First-principles data

VI3 (P-1) (bands: r2scan, kelvin: 600) was studied in r2SCAN+DMFT on the frontier bands at 600 K, paramagnetic, where its paramagnetic-state persistent on-site moment (one Cartesian component) from dynamical mean-field theory on the frontier bands equals 2 μ_B.